crystal & case & functional & remark & integrated s spin density within the atom's PAW sphere [electrons] & spin-up minus spin-down p occupancy of the atom's PAW sphere [electrons] \\
\hline
low-density a-InGaZnO$_4$ model with ρ = 5.24 g·cm⁻³ & O atom (neighbours Ga at 1.83 Å (which has 4 O), Zn at 1.88 Å (2 O), In at 2.14 Å (5 O); 2.95 Å from the defect) at an O vacancy holding one H (charge 0; as H on metal; the missing O was bonded to 2 In, 1 Ga and 1 Zn; nearest metals Zn at 1.7 Å, Ga at 1.9 Å, In at 2.3 Å, In at 2.6 Å and In at 3.9 Å) & HSE06 on r2SCAN geometries & a learned potential made the glass; this form is never the stable one in HSE06 & 0.001 & 0.027 \\